Calculated properties

With r2SCAN meta-GGA, we obtain for Ba3NdO9Ru2 (P63/m, #176) (remark: 4f levels left out) a theoretical direct band gap of 0.61 eV.
Calculations on Cs2GaO10P3 (P21/c, #14) with r2SCAN meta-GGA yield a phosphorus 3p occupation number per atom of 1.1, an occupied P 3p band centre relative to the VBM of -5.56 eV, an oxygen 2p occupation number per atom of 5.0 and an occupied O 2p band centre relative to the VBM of -2.98 eV.
Calculations on F6LaRu (Fm-3m, #225) with r2SCAN meta-GGA yield a maximum integrated spin magnetization within an atomic sphere of 0.64 Bohr magnetons.
With r2SCAN meta-GGA, we obtain for CrHfIn5 (P4/mmm, #123) a volume per atom of 22.3 Å3/atom.
With r2SCAN meta-GGA, we obtain for C2NTi6 (P42/mnm, #136) an unscreened plasma frequency of 3.65 eV, a root mean square (RMS) electron velocity on the Fermi surface of 3.40 ×10⁵ m/s, a ρλ of 13.2 ×10⁻¹⁶ Ω m², a lowest plasma frequency ωp of 3.48 eV, a maximum plasma frequency of 3.96 eV and a ρ × λ (best axis) of 11.2 ×10⁻¹⁶ Ω m².
With r2SCAN meta-GGA, we obtain for CaF6Sn (Fm-3m, #225) a Sn–F nearest-neighbor distance of 1.97 angstrom and a Ca–F nearest-neighbor distance of 2.25 angstrom.
With r2SCAN meta-GGA, we obtain for CuGeHf (Pnma, #62) a germanium 4p occupation number per atom of 3.3 and a DOS-weighted average of E − EF over occupied Ge 4p states of -3.80 eV.
Calculations on Ti2CdC (P63/mmc) with r2SCAN meta-GGA yield a volume per atom of 14.9 Å3/atom.